Computed values

Calculations on the gas-phase ligand exchange WBr5 + Al(C2H5)3 → W(C2H5)Br4 + Al(C2H5)2Br with r2SCAN-D4//ωB97X-D3(BJ) (remark: not checked against measurements; strong spin-orbit coupling is left out) yield a molar reaction enthalpy Δ_rH at T = 298 K of -87.5 kJ mol⁻¹. With ωB97M-V//ωB97X-D3(BJ), we obtain for the gas-phase abstraction Ru(dmbd)(CO)3 + O → Ru(CH3C(CH2)C(CH2)CH2)(CO)3 + OH (dmbd: 2,3-dimethylbutadiene) (remark: this method missed its lab check on transition metals' reaction enthalpies) a molar reaction enthalpy Δ_rH at T = 298 K of -39.2 kJ mol⁻¹, a Δ_rG(100 °C, 1 bar) of -50.3 kJ mol⁻¹, a Δ_rG(200 °C, 1 bar) of -53.6 kJ mol⁻¹, a Δ_rG(300 °C, 1 bar) of -57.0 kJ mol⁻¹ and a Δ_rG(400 °C, 1 bar) of -60.5 kJ mol⁻¹. With ωB97M-V//ωB97X-D3(BJ), we obtain for the gas-phase oxidative addition of SiH2Cl2 to CoCl2 to form Co(SiH2Cl)Cl3 (remark: this method missed its lab check on transition metals' reaction enthalpies; a species has a lower, rearranged form; a species is a high-lying sextet, not what would really form) a molar reaction enthalpy Δ_rH at T = 298 K of 297.3 kJ mol⁻¹, a Δ_rG(100 °C, 1 bar) of 341.7 kJ mol⁻¹, a Δ_rG(200 °C, 1 bar) of 354.7 kJ mol⁻¹, a Δ_rG(300 °C, 1 bar) of 367.6 kJ mol⁻¹ and a Δ_rG(400 °C, 1 bar) of 380.5 kJ mol⁻¹. With PBE0-D3(BJ)//ωB97X-D3(BJ), we obtain for the gas-phase protolysis NbH3Cp2 + HCl → NbH2Cp2Cl + H2 (remark: the same calculation in ωB97M-V missed its lab check on transition metals' reaction enthalpies) a molar reaction enthalpy Δ_rH at T = 298 K of -64.9 kJ mol⁻¹. Calculations on the gas-phase oxidative addition Co(CH2CHCH2)(CO)2 + HI → CoH(CH2CHCH2)I(CO)2 with ωB97M-V//ωB97X-D3(BJ) (remark: this method missed its lab check on transition metals' reaction enthalpies; a species has a lower, rearranged form; the path may end in a higher isomer of the product) yield a molar reaction enthalpy Δ_rH at T = 298 K of -74.1 kJ mol⁻¹, a Δ_rG(100 °C, 1 bar) of -14.8 kJ mol⁻¹, a Δ_rG(200 °C, 1 bar) of 1.2 kJ mol⁻¹, a Δ_rG(300 °C, 1 bar) of 17.1 kJ mol⁻¹ and a Δ_rG(400 °C, 1 bar) of 33.0 kJ mol⁻¹. With PBE0-D3(BJ)//ωB97X-D3(BJ), we obtain for the protolytic elimination of HCl from SiH2Cl2 + CH3C(O)OH to form SiH2ClOC(CH3)(O) in the gas phase a molar reaction enthalpy Δ_rH at T = 298 K of 7.8 kJ mol⁻¹. Calculations on the exchange reaction GaHF2(g) + BH3(g) → GaH2F(g) + BH2F(g) with CCSD(T)//ωB97X-D3(BJ) (remark: not checked against measurements) yield a molar reaction enthalpy Δ_rH at T = 298 K of -58.4 kJ mol⁻¹. Calculations on the protolytic elimination of C2H6 from Al(C2H5)2F + HF to form Al(C2H5)F2 in the gas phase with CCSD(T)//ωB97X-D3(BJ) yield a molar reaction enthalpy Δ_rH at T = 298 K of -197.1 kJ mol⁻¹.